According to anisotropic Eliashberg theory in PBEsol, CoPdBe2 [P4/mmm] has a critical temperature within the anisotropic Migdal–Eliashberg formalism of 0.0 K.
At the anisotropic Eliashberg theory in PBEsol level, HfTaNb₄ [P2/m, No. 10] shows a critical temperature within the anisotropic Migdal–Eliashberg formalism of 11.7 K.
According to anisotropic Eliashberg theory in PBEsol, YbCuSb₂ [P4/nmm, No. 129] has a critical temperature within the anisotropic Migdal–Eliashberg formalism of 0.0 K.
At the anisotropic Eliashberg theory in PBEsol level, Nb₃N₄ [P6̄m2, No. 187] shows a critical temperature within the anisotropic Migdal–Eliashberg formalism of 8.3 K.
At the anisotropic Eliashberg theory in PBEsol level, Li3Cu2Be [C2/m] shows a critical temperature within the anisotropic Migdal–Eliashberg formalism of 0.5 K.
According to anisotropic Eliashberg theory in PBEsol, Na₂Ti₂As₂H [I4/mmm, No. 139] has a critical temperature within the anisotropic Migdal–Eliashberg formalism of 0.0 K.
At the anisotropic Eliashberg theory in PBEsol level, MgAl2 [Fd-3m] shows a critical temperature within the anisotropic Migdal–Eliashberg formalism of 1.0 K.
According to anisotropic Eliashberg theory in PBEsol, LuPtAu [I4mm, No. 107] has a critical temperature within the anisotropic Migdal–Eliashberg formalism of 0.0 K.
According to anisotropic Eliashberg theory in PBEsol, RaSr₂Ca [Fm3̄m, No. 225] has a critical temperature within the anisotropic Migdal–Eliashberg formalism of 0.0 K.
At the anisotropic Eliashberg theory in PBEsol level, ordered Ba₀.₂₅Sr₀.₅Ca₀.₂₅ [P4/mmm, No. 123] shows a critical temperature within the anisotropic Migdal–Eliashberg formalism of 0.0 K.
When Mo3Pt (Pm-3n) is measured, the superconducting temperature is 8.8 K (A15). At the anisotropic Eliashberg theory in PBEsol level, Cr3Si-type Mo₃Pt shows a critical temperature within the anisotropic Migdal–Eliashberg formalism of 9.2 K.
According to anisotropic Eliashberg theory in PBEsol, cubic rhenium trioxide has a critical temperature within the anisotropic Migdal–Eliashberg formalism of 0.0 K.
According to anisotropic Eliashberg theory in PBEsol, Ni₃In₂Se₂ [R3̄m, No. 166] has a critical temperature within the anisotropic Migdal–Eliashberg formalism of 0.0 K.
According to anisotropic Eliashberg theory in PBEsol, LaDyAl₄ [F4̄3m, No. 216] has a critical temperature within the anisotropic Migdal–Eliashberg formalism of 9.2 K.
At the anisotropic Eliashberg theory in PBEsol level, PtCdSb [F4̄3m, No. 216] shows a critical temperature within the anisotropic Migdal–Eliashberg formalism of 0.2 K.
At the anisotropic Eliashberg theory in PBEsol level, BeScBr [P3̄m1, No. 164] shows a critical temperature within the anisotropic Migdal–Eliashberg formalism of 1.5 K.
At the anisotropic Eliashberg theory in PBEsol level, AcAu₂ [P6/mmm, No. 191] shows a critical temperature within the anisotropic Migdal–Eliashberg formalism of 0.2 K.
At the anisotropic Eliashberg theory in PBEsol level, LaNiHg2 [Cmcm] shows a critical temperature within the anisotropic Migdal–Eliashberg formalism of 0.0 K.
Experimentally, YSe (Fm-3m) has a superconducting temperature of 2.5 K (NaCl type). At the anisotropic Eliashberg theory in PBEsol level, rock-salt yttrium monoselenide shows a critical temperature within the anisotropic Migdal–Eliashberg formalism of 4.4 K.
At the anisotropic Eliashberg theory in PBEsol level, YIrC [P2₁3, No. 198] shows a critical temperature within the anisotropic Migdal–Eliashberg formalism of 1.5 K.
At the anisotropic Eliashberg theory in PBEsol level, Mg2IrH6 [Fm-3m] shows a critical temperature within the anisotropic Migdal–Eliashberg formalism of 100.8 K.
At the anisotropic Eliashberg theory in PBEsol level, Y₃ScZn₄ [Im3̄m, No. 229] shows a critical temperature within the anisotropic Migdal–Eliashberg formalism of 4.0 K.
According to anisotropic Eliashberg theory in PBEsol, ordered W₀.₅Mo₀.₅B [Amm2, No. 38] has a critical temperature within the anisotropic Migdal–Eliashberg formalism of 5.0 K.
According to anisotropic Eliashberg theory in PBEsol, tantalum dihydride [Fm3̄m, No. 225] has a critical temperature within the anisotropic Migdal–Eliashberg formalism of 5.1 K.
According to anisotropic Eliashberg theory in PBEsol, SrPdSi₃ [I4mm, No. 107] has a critical temperature within the anisotropic Migdal–Eliashberg formalism of 1.4 K.
At the anisotropic Eliashberg theory in PBEsol level, LaYTe [I4/mmm, No. 139] shows a critical temperature within the anisotropic Migdal–Eliashberg formalism of 7.3 K.
According to anisotropic Eliashberg theory in PBEsol, Ra₃Pd₂PtHg₃ [P6̄2m, No. 189] has a critical temperature within the anisotropic Migdal–Eliashberg formalism of 0.0 K.
According to anisotropic Eliashberg theory in PBEsol, AcAlSi [P6̄m2, No. 187] has a critical temperature within the anisotropic Migdal–Eliashberg formalism of 0.0 K.
As measured, CuS (covellite, P63/mmc) has a superconducting temperature of 1.6 K (approximate value). At the anisotropic Eliashberg theory in PBEsol level, CuS [F-43m] shows a critical temperature within the anisotropic Migdal–Eliashberg formalism of 1.6 K.
According to anisotropic Eliashberg theory in PBEsol, RaAc₃ [Pm3̄m, No. 221] has a critical temperature within the anisotropic Migdal–Eliashberg formalism of 5.1 K.
According to anisotropic Eliashberg theory in PBEsol, SrNiSn2 [Cmcm] has a critical temperature within the anisotropic Migdal–Eliashberg formalism of 0.5 K.
According to anisotropic Eliashberg theory in PBEsol, Sr₂Hg [P4/mmm, No. 123] has a critical temperature within the anisotropic Migdal–Eliashberg formalism of 0.0 K.